[r2SCAN] Ga4N2PAs (No. 82) (remark: without LO-TO splitting): maximum zone-center phonon frequency (no LO-TO splitting) = 559 cm-1